First-principles data

According to ωB97M-V//PBE0-D3(BJ), gaseous Ru(CO)4(PEt3) has a ground-state spin multiplicity of 1.
At the ωB97M-V//ωB97X-D3(BJ) level, gaseous Rh(thd) (name: (2,2,6,6-tetramethyl-3,5-heptanedionato)rhodium) (remark: a ground state's spin is unsure; spin-contaminated) shows a ground-state spin multiplicity of 1.
According to ωB97M-V//ωB97X-D3(BJ), gaseous CoCl2(py)⁺ (cation of: dichloro(pyridine)cobalt) has a ground-state spin multiplicity of 5.
According to ωB97M-V//PBE0-D3(BJ), gaseous RhCp(CO)(PEt3) has a ground-state spin multiplicity of 1.
At the ωB97M-V//ωB97X-D3(BJ) level, gaseous IrF2Cl⁻ (anion of: chlorodifluoroiridium) (remark: a ground state's spin is unsure) shows a ground-state spin multiplicity of 2.
At the ωB97M-V//ωB97X-D3(BJ) level, gaseous Rh(dmae)⁺ (cation of: (2-dimethylaminoethoxo)rhodium) shows a ground-state spin multiplicity of 2.
At the ωB97M-V//ωB97X-D3(BJ) level, gaseous NiCl(NH2)⁺ (cation of: amidochloronickel) (remark: a ground state's spin is unsure; spin-contaminated) shows a ground-state spin multiplicity of 2.
According to ωB97M-V//PBE0-D3(BJ), gaseous MoF has a ground-state spin multiplicity of 6.
At the ωB97M-V//ωB97X-D3(BJ) level, gaseous OsMe⁺ (cation of: methylosmium) shows a ground-state spin multiplicity of 5.
At the ωB97M-V//ωB97X-D3(BJ) level, gaseous Nb(NH2)3⁺ (cation of: triamidoniobium) shows a ground-state spin multiplicity of 2.
At the ωB97M-V//ωB97X-D3(BJ) level, gaseous Si(nPr)(OMe) (name: methoxo(propyl)silicon) shows a ground-state spin multiplicity of 1.
According to ωB97M-V//ωB97X-D3(BJ), gaseous RhCl2Br (name: bromodichlororhodium) (remark: a ground state's spin is unsure) has a ground-state spin multiplicity of 1.
At the ωB97M-V//PBE0-D3(BJ) level, gaseous Ir(Me-amd)(cod) (Me-amd: N,N'-dimethylacetamidinato, cod: 1,5-cyclooctadiene) shows a ground-state spin multiplicity of 1.
According to ωB97M-V//ωB97X-D3(BJ), gaseous CoCp(C2H4)2⁺ (cation of: (cyclopentadienyl)bis(ethylene)cobalt) has a ground-state spin multiplicity of 2.
According to ωB97M-V//ωB97X-D3(BJ), gaseous AlH(CH2)(CH3) has a ground-state spin multiplicity of 2.
At the ωB97M-V//ωB97X-D3(BJ) level, gaseous RuF4 shows a ground-state spin multiplicity of 5.
At the ωB97M-V//ωB97X-D3(BJ) level, gaseous Mg(NMe2)⁻ (anion of: (dimethylamido)magnesium) shows a ground-state spin multiplicity of 1.
According to ωB97M-V//ωB97X-D3(BJ), gaseous Ir(OH)2⁻ (anion of: dihydroxoiridium) has a ground-state spin multiplicity of 3.
At the ωB97M-V//ωB97X-D3(BJ) level, gaseous MoBr(CO)⁺ (cation of: bromo(carbonyl)molybdenum) shows a ground-state spin multiplicity of 5.
According to ωB97M-V//ωB97X-D3(BJ), gaseous SOCl⁺ (cation of: chlorooxosulfur) has a ground-state spin multiplicity of 1.
At the ωB97M-V//ωB97X-D3(BJ) level, gaseous Cr(acac)3⁻ (anion of: tris(acetylacetonato)chromium) (remark: a ground state's spin is unsure) shows a ground-state spin multiplicity of 5.
According to ωB97M-V//ωB97X-D3(BJ), gaseous RuCpH(CO)⁺ (cation of: carbonyl(cyclopentadienyl)hydridoruthenium) has a ground-state spin multiplicity of 2.
According to ωB97M-V//ωB97X-D3(BJ), gaseous RhCp(PH3)⁺ (cation of: (cyclopentadienyl)(phosphine)rhodium) has a ground-state spin multiplicity of 2.
According to ωB97M-V//ωB97X-D3(BJ), gaseous InH(NMe2)⁺ (cation of: (dimethylamido)hydridoindium) has a ground-state spin multiplicity of 1.